Calculated properties

When Al on the Ru sublattice at the Σ9 (221)[1-10] symmetric tilt GB of CsCl-ordered RuAl (antisite coverage of 1 atom per 0.80 nm²) is calculated with r2SCAN (remark: not checked against measurements), the segregation energy from a substitutional site in bulk RuAl (negative if bound) (most stable site) is -0.83 eV.